formula  space group  functional  density of states within about 0.4 eV of the Fermi energy [states/eV per atom]  max. Γ phonon freq. (computed cell) [cm^-1]  enthalpy of mixing ΔH_mix from the P-3m1 end members Ta2C and Ta2Si [meV atom⁻¹]
Ta8SiC3  P-3m1, No. 164  r2SCAN  0.342  619.9  156.6